Computed values

Q: What does r2SCAN shifted to the HSE06 gap give for Be2GeCl6 (C2/c)?
A: The refractive index extrapolated to infinite wavelength is 1.87, the electronic part of the relative permittivity (ε_el) is 3.51, the n at 589 nm is 1.92, the long-wavelength Δn is 0.053, the birefringence at 589 nm is 0.065 and the V-number is 26.